First-principles data

hexagonal AlB₄Ti (P6/mmm) (ε_biax = +1.5% in the (112̄0) plane) was studied in PBEsol, where its average DOS within approximately ±0.4 eV of the Fermi level equals 0.209 states/eV per atom, its E_strain equals 6.379 meV per atom and its mean in-plane stress σ∥ (positive = tensile) equals 7.979 GPa.

Within PBEsol, orthorhombic CoMo₅Ti₂ (Pmmm) (+1% [100] uniaxial strain) is found to have a volume of 15 Å3/atom.

Within HSE06, trigonal MgRh₂Sn₂Y (P3̄m1) is found to have a volume of 20 Å3/atom.

Within PBEsol, trigonal C₅MoSi₂Ta₂ (P3m1) (P3m1-type order, 21% pairs of dissimilar atoms) is found to have a volume of 12 Å3/atom.